Computed values

| formula | symmetry | functional | result |
|---|---|---|---|
| Ba2Ge3 | Imm2 | r2SCAN meta-GGA | wavelength of the reflectance dip 660 nm; reflectance at the dip minimum 33 % |
| BaAgScSe2S | Cmcm, no. 63 | HSE06 hybrid DFT | theoretical band gap 1.9 eV |
| NaCd2Cl5 | Cmcm | r2SCAN+rVV10 shifted to the HSE06 gap | real part of the refractive index for E ∥ a at 589 nm 1.76; RI at 589 nm (along b) 1.76; RI at 589 nm (along c) 1.78 |
| Sc4SnC2Te | P-6m2, no. 187 | r2SCAN meta-GGA | average atomic basin volume of scandium from Bader analysis 10.7 Å^3; average atomic basin volume of tin from Bader analysis 34.4 Å^3; average atomic basin volume of carbon from Bader analysis 19.0 Å^3; average atomic basin volume of tellurium from Bader analysis 30.8 Å^3 |